At the ωB97X-D3(BJ) level, gaseous BMe2(CH2Ph) (name: (benzyl)dimethylborane) shows a shortest B–C bond length (central atom to ligand) of 1.571 Å, a center-to-ligand d_max(B–C) of 1.587 Å, a smallest C–B–C valence angle of 119 ° and a largest C–B–C bond angle of 121 °.